Calculated properties

When tetragonal Mo5Er (#123) is calculated with PET-OMat-S (machine-learned potential), the Hill shear modulus is 72.83 GPa, the Young's modulus (Voigt–Reuss–Hill average) is 190.2 GPa, the single-crystal elastic constant C11 is 307.7 GPa, the single-crystal elastic constant C12 is 120.1 GPa, the single-crystal elastic constant C13 is 98.17 GPa and the single-crystal elastic constant C33 is 239.1 GPa.